| formula | space group | method | result | experiment |
|---|---|---|---|---|
| Na2ZnH4 | I4/mmm | HSE | theoretical least direct gap 4.22 eV | - |
| CaCdSn2O6 | R3 | HSE | theoretical least direct gap 3.19 eV; density 6.19 g/cm³; energy above competing phases 59 meV/atom | - |
| LuTiNbO6 | Cm | HSE | theoretical least direct gap 5.14 eV; density 6.02 g/cm³ | - |
| chalcopyrite copper gallium telluride | - | HSE | theoretical least direct gap 1.32 eV | band gap 1.2 eV (chalcopyrite, 300 K) |